When atomic H adsorbed on Si-terminated IrSi(011) (axes b < a < c) precovered with 10.2 H per nm² (in-plane cell area 1.57 nm²) is calculated with rev-vdW-DF2, the closest H(ads)–Ir(surf) contact is 1.61 Å.

We ran rev-vdW-DF2 on HI on the (111) surface of iridium precovered with 2.9 CH₂CHCH₂ species per nm² (in-plane cell area 1.03 nm²) (remark: an adsorbed state may be short-lived) and found that its closest H(ads)–Ir(surf) contact is 1.74 Å and its d_I–H of the adsorbed species is 2.07 Å.